DFT results

## amorphous Si3N4 with 4.3 NH2 and 4.3 NH per nm², reaction N-H* + SiH3(NiPr2) → N-SiH3* + HNiPr2 (first ligand exchange), in-plane supercell area of 1.16 nm²
transition-state theory on r2SCAN+rVV10 results
remark: this method missed its lab check on barriers; its edge-sharing tetrahedra may be unusually reactive; one patch of a glass that a learned potential made
log10 of the rate constant of crossing the barrier in s⁻¹ (from the adsorbed state, 100 °C): -2.3
log10 of the rate constant of crossing the barrier in s⁻¹ (from the adsorbed state, 200 °C): 0.9
log10 of the rate constant of crossing the barrier in s⁻¹ (from the adsorbed state, 300 °C): 2.9
log10 of the rate constant of crossing the barrier in s⁻¹ (from the adsorbed state, 400 °C): 4.3

## MgO [Fm-3m], F on O's site next to N on O's site, charge 0, atom: Mg with 1 N at 2.04 Å, 4 O at 2.04 to 2.13 Å and 1 F at 2.28 Å, 2.0 Å from the defect
r2SCAN ΔSCF results
remark: such values missed their lab check, which had only other elements; the frozen core may make Mg's shifts 10 to 20% too large
core-level Mg 2p binding-energy shift (relative to the perfect crystal): -0.34 eV
initial-state part of the Mg 2p shift (relative to the perfect crystal): -0.25 eV
final-state (screening) part of the Mg 2p shift (relative to the perfect crystal): -0.09 eV

## quartz (SiO2) [P3221, No. 154], Zr_Si-V_Si complex, most stable configuration of each charge state
HSE06 hybrid DFT results
remark: the supercell may bias an open shell's anisotropy; depends on the cell's size; not checked against measurements
transition level above the valence band top at a hydrostatic volume change of -1.5% (0/-1): 2.523 eV
transition level above the valence band top at a hydrostatic volume change of +1.5% (0/-1): 2.510 eV
transition level above the valence band top at -2% biaxial strain in the (001) plane (0/-1): 2.428 eV
transition level above the valence band top at -1% strain under uniaxial stress along [100] in the most favourable orientation (0/-1): 2.384 eV
transition level above the valence band top at +1% strain under uniaxial stress along [100] in the most favourable orientation (0/-1): 2.490 eV

## crystalline GaP (F-43m) containing 6.25 S_P impurities per hundred P sites (1.5×10²¹ cm⁻³), non-SOC calculation, ordered array of neutral impurities, host at its undoped r2SCAN lattice constants
HSE06 on r2SCAN geometries results
remark: not checked against measurements
dopant scattering potential for electrons (rms matrix element times cell volume, between states 1.15 Å⁻¹ apart and 0.03 eV from the band edge): 76 eV Å³

## missing O atom near the interface of amorphous Y2O3 with amorphous SiO2, d = 1.3 Å from interface 1 into a-SiO2, first shell 2 Si / 1 Y
HSE06 hybrid DFT results
remark: one site in one model; shallow levels aren't counted; includes a wider rearrangement of the stack
stable charge with the Fermi level at the VBM of amorphous Y2O3: 2 e
stable charge with the Fermi level at the CBM of amorphous Y2O3: 0.00 e

## baddeleyite-type HfO2, S_O-Sc_Hf complex, charge +3, at a 3-fold site of O, C1 symmetry, atom: the defect's S, with 2 O, 1 Sc and 4 Hf as neighbours
r2SCAN meta-GGA results
single-atom (Einstein) wavenumber (stiffest axis, with all other atoms held): 487 cm-1
single-atom (Einstein) wavenumber (middle axis, with all other atoms held): 455 cm-1
single-atom (Einstein) wavenumber (softest axis, with all other atoms held): 368 cm-1

## interstitial O atom near the interface of a Si2N2O layer on Si(001), 4.4 Å into a-Si2N2O from interface 1, 2 Si neighbours at q = 0, 3 Si neighbours at q = -2, EF = E_VBM(Si), vs. O2 molecules
r2SCAN meta-GGA results
remark: one site in one model; not checked against measurements
formation energy (charge -1): 0.35 eV

## Mo3Al [Pm-3n, No. 223], Cr3Si-type
DFT (PBEsol) results
lattice constant a: 4.921 Å
lab value: a = 4.95 Å (A15)

## polar orthorhombic (Pca21) HfO2 with Y on 6.25% of the cation sites and compensating vacancies on 1.56% of the O sites, (111) film at +2% biaxial strain, one quasi-random Hf30Y2O63 cell, uniform polarization reversal with the polar and spacer layers swapping roles
HSE06 on r2SCAN+rVV10 geometries results
remark: not checked against measurements; may be too low, as this method's own top may lie elsewhere; another path to the same state is lower
switching barrier: 40.3 meV per formula unit

## aqueous [Cu(C3H4N2)3(H2O)2]²⁺, square pyramidal, doublet, ligand bound by 3 ring N, protonated at ring N ×3; ligand, in any protonation state: imidazole
ωB97M-V/SMD//B3LYP-D4 with 12 explicit outer waters results
total intrinsic atomic orbital charge on the outer waters: 0.39 e

## product complex of the gas-phase ligand exchange Ti(CH3CH(CH3)O)4 + Si2H6 → TiH(CH3CH(CH3)O)3 + CH3CH(CH3)OSiH2SiH3, multiplicity = 1
ωB97X-D3(BJ) results
Si-O distance (bond that the reaction forms): 1.70 Å
Si-O Mayer bond order (bond that the reaction forms): 0.87

## CH3CH2CH2C adsorbed on Al/Ru-terminated RuAl(110)
RPBE//rev-vdW-DF2 results
remark: the same calculation in rev-vdW-DF2 missed its lab check
formation energy (against CH4(g) and H2(g)): 3.30 eV

## amorphous oxide with a metal composition of In:Ga:Zn = 1:3:2, O atom (bonded to 1 In, 1 Ga and 2 Zn at 1.86 to 2.26 Å), sample 8, generated by quenching, no defect introduced
r2SCAN meta-GGA results
remark: such values missed their lab check; a learned potential made the glass
quadrupole coupling C_Q of ¹⁷O: -2.57 MHz
field-gradient asymmetry η: 0.63

## zinc-blende ZnSe [F-43m, No. 216], Sc_Zn
r2SCAN meta-GGA results
distance from the Sc atom to its nearest neighbour, Se (charge 0): 2.60 Å
displacement of the Sc atom from the lattice site (charge 0): 0.05 Å

## amorphous oxide with a metal composition of In:Ga:Zn = 2:3:1, In atom (bonded to 6 O; 3.44 Å from the defect) at interstitial H (charge +1; as a hydroxyl; nearest metals Ga at 2.4 Å, Ga at 2.5 Å, Ga at 2.9 Å, Ga at 2.9 Å and In at 3.4 Å)
r2SCAN meta-GGA results
remark: not checked against measurements; a learned potential made the glass; without the cell's charged background, about 0.2 eV higher per unit of positive charge; with the core hole its sign may differ
initial-state In 1s binding-energy shift (relative to its element's mean in the defect-free film): -0.31 eV
initial-state In 1s binding-energy shift (relative to the same atom without the defect): -0.03 eV

## otherwise H-passivated Si(001)-(2×1) surface, band of the antisymmetric B-H stretch of BH2 bonded to two Si (one mode per cell) at the reacting site after the step BH3(g) → BH2* + H* (at neighbouring atoms of two dimers in one row (bare Si and bare Si)), in-plane cell area of 2.4 nm²
DFT (PBEsol) results
remark: the product may have lower forms
harmonic wavenumber: 2574 cm-1

## dissociation of adsorbed SiH3CH3 into adsorbed SiH2CH3 and H on the I-covered, Si-terminated Mo3Si(110) surface (5.9 I nm⁻²), in-plane cell area 1.35 nm²
harmonic transition-state theory on RPBE//rev-vdW-DF2 results
remark: the layer rearranges into a higher form than its reference, and a lower one may exist; getting through the layer probably has a higher barrier
log10 of the backward rate constant in s⁻¹ (300 °C, per site at unit coverages): 11.4
log10 of the reaction probability per collision from the gas (300 °C, if the layer doesn't block it): -15.1

## hydroxylated bixbyite Y2O3(111), with 3.1 bridging OH per nm², O atom (in C5H7O2; bonded to C, and to 2 Y of the surface) of reacted acetylacetone (enol) (split into C5H7O2 (on Y) and H (on O)), coverage 0.52 per nm²
PBEsol ΔSCF on r2SCAN+rVV10 geometries results
remark: its lab check passed, but had no case like this; other products may be lower
core-level O 1s binding energy (from the vacuum level of the adsorbate-free surface, calibrated to one measured line): 535.81 eV
core-level O 1s binding-energy shift (relative to the substrate's own line): 2.66 eV

## HfZrO4 [Pc], La on Zr's site next to W on Hf's site, polar orthorhombic phase, Hf and Zr in alternate (001) planes, charge 0, spin 1/2, about C1 symmetry, nucleus: Zr with 7 O at 2.03 to 2.26 Å, 3.46 Å from the atom with the most spin
PBEsol on HSE06 geometries results
remark: hardly checked against measurements for such a metal; the isotropic part lacks core polarization
axial ⁹¹Zr hyperfine coupling b (A∥ = a + 2b): -0.67 MHz

## α-Al2O3 [R-3c, No. 167], Zn_Al-Zr_Al complex, charge -1, spin 1/2, about C1 symmetry, nucleus: Zr with 6 O at 1.96 to 2.23 Å, part of the defect and with the most spin
DD-PBE0 on HSE06 geometries results
remark: not checked against measurements
quadrupole coupling eQVzz/h of ⁹¹Zr: -40.3 MHz

## crystalline AlAs (F-43m) containing 6.25 S_As impurities per hundred As sites (1.4×10²¹ cm⁻³), non-SOC calculation, ordered array of neutral impurities, host at its undoped r2SCAN lattice constants
LAK on r2SCAN geometries results
remark: not checked against measurements
band velocity relative to the undoped band's (corrected for the array's band folding, at the Fermi surface): 1
spectral weight kept by the unfolded band (at the Fermi surface): 95 %
share of the band on S (at the Fermi surface): 4.8 %
share of the band on the replaced atom before doping (at the Fermi surface): 2.2 %

## Cl loss from Ti(CH3)Cl3* to form Ti(CH3)Cl2* and Cl* on the Si-terminated (111) facet of C54-type TiSi2 already bearing 17.6 H adatoms per nm², in-plane cell area 1.36 nm²
optB88-vdW//rev-vdW-DF2 results
remark: the same calculation in rev-vdW-DF2 missed its lab check on clean surfaces' barriers; the surface itself rearranges; the layer rearranges into a higher form than its reference, and a lower one may exist; it may split as it lands; the layer has a lower arrangement that the search missed; the barrier may be far too high, as the path may not begin at the reactant's lowest pose; the saddle has no imaginary mode on a rigid slab; the search may have missed a lower arrangement of the layer; may include a further rebuilding of the surface
activation barrier from the adsorbed reactant: 0.88 eV

## an adlayer of Cp on Si/Ti-terminated Ti5Si3(0001), 1.44 nm² cell
RPBE//rev-vdW-DF2 results
remark: not checked against measurements; the program warned about an electronic state
mean formation energy per adsorbate (0.7 per nm², against CH4(g) and H2(g)): 5.49 eV
mean formation energy per adsorbate (1.4 per nm², against CH4(g) and H2(g)): 5.54 eV

## GaN(10-10) surface with one NH2 bonded to each topmost Ga atom and one H to each topmost N atom, reaction N-H* + WF6 → N-WF5* + HF (first ligand exchange), in-plane supercell area of 0.99 nm²
RPBE//r2SCAN+rVV10 results
remark: not checked against measurements; includes a rearrangement of the surface; other bonds change too
adsorption energy before reaction (negative if bound): -0.06 eV

## Cu [Fm-3m, No. 225], decohesion at a (111) layer of bismuth atoms substituting for copper, 1 Bi per primitive in-plane unit cell (planar density 18.09 × 10¹⁴ cm⁻²), electrically neutral cell, fracture plane between layers originally 2.06 Å apart
PBEsol on rescaled r2SCAN geometries results
remark: not checked against measurements; the guests by themselves already part the crystal
change in the rigid work of separation per Bi atom (from the pure crystal's): -0.72 eV
peak traction (in rigid separation, estimated at r2SCAN's peak opening): 7.97 GPa
relative change in the peak traction (from the pure crystal's, estimated at r2SCAN's peak opening): -66.3 %

## bare (010) β-Ga2O3, surface Ga atom (bonded to 3 O, and to N of the adsorbate; 0.1 Å above the adsorbate-free surface's top heavy atom) beside reacted SiH(NMe2)3 (split into C4H12N2Si (on Ga and O), H (on Ga) and C2H6N (on Ga)), θ = 0.73 nm⁻²
PBEsol ΔSCF on r2SCAN+rVV10 geometries results
remark: its lab check passed, but had no case like this; the surface is metastable, as it has a lower form; other products may be lower
core-level Ga 2p3/2 binding-energy shift (relative to the substrate's own line): -0.29 eV

## surface reaction CH3CH(CH3)N* → CH3C(CH3)N* + H* over η2-CuAl(001) (Al/Cu termination, b < c < a setting)
optB88-vdW//rev-vdW-DF2 results
remark: not checked against measurements
reaction energy (each species adsorbed separately): -0.31 eV

## O_i near the interfaces of the ZrO2/SiO2/Si(001) stack, d = 0.9 Å into a-SiO2 from interface #1, Si(001) (upper face)/SiO2, CN = 2 (to Si) for q = +1, CN = 2 (to Si) for q = -2
HSE06 hybrid DFT results
remark: one site in one model; the defect moves or rebonds away from this site; its depth differs with its charge
net spin moment (charge state -2): 0.00 μB
length of the O atom's shortest bond, to Si (charge state -2): 1.585 Å
intrinsic atomic orbital (IAO) charge of the O atom (charge state -2): -0.92 e

## c-BN, H_i-H_i complex, charge 0, C3v symmetry, local vibrational mode: the 3rd highest of 3, a bend or wag of H across its bond to B, 2-fold degenerate
r2SCAN meta-GGA results
isotope shift of the harmonic wavenumber (D in place of H at both of the defect's H): -493.6 cm-1
harmonic H/D wavenumber ratio (D in place of H at both of the defect's H): 1.360

## Ni(dmap)2 adsorbed on Al/Ni-terminated NiAl(110) precovered with 1.2 dmap per nm², 1.64 nm² cell, dmap: 1-dimethylamino-2-propoxide
RPBE//rev-vdW-DF2 results
remark: the same calculation in rev-vdW-DF2 missed its lab check on clean surfaces; the layer has a lower arrangement that the search missed; the search may have missed a lower arrangement of the layer
adsorption energy (negative if bound): 0.93 eV
change in adsorption energy from the clean surface (positive if weaker): 1.22 eV

## amorphous gallium-zinc oxide (1:1 Ga:Zn), Zn atom (bonded to 4 O; 3.23 Å from the defect) at an O vacancy with one H 2.4 Å away (charge -1; as H on metal; the missing O was bonded to 1 Ga and 2 Zn; the metals nearest to the vacant site are Ga at 1.4 Å, Zn at 1.6 Å, Zn at 1.7 Å, Ga at 3.3 Å and Ga at 3.4 Å)
r2SCAN meta-GGA results
remark: such values missed their lab check; a learned potential made the glass; metals trap two of the electrons
quadrupole coupling C_Q of ⁶⁷Zn: 18.8 MHz
field-gradient asymmetry η: 0.88

## reaction Rh(hfac)(CO)2* → Rh(hfac)(CO)* + CO* on Rh(100), hfac: hexafluoroacetylacetonate
r2SCAN+rVV10//rev-vdW-DF2 results
remark: the same calculation in rev-vdW-DF2 missed its lab check
activation barrier from the adsorbed reactant: 0.20 eV
energy of the transition state relative to the gas-phase reactant: -5.00 eV